| crystal | case | method | remark | E_final − E_initial (relaxed slab + outgoing species at rest vs. untouched slab + free projectile) [eV] |
|---|---|---|---|---|
| F-terminated Si(100)-(2×1) (one F per dimer atom) | one impact of a neutral 25 eV Xe atom, incident along the normal, aimed at a point 0.1 Å from the highest Si atom, on a line that passes 0.59 Å from F 1.5 Å above the top and 0.10 Å from Si at the top, slab at 0 K | RPBE on r2SCAN geometries | not checked against measurements; one trajectory, not a mean | 6.14 |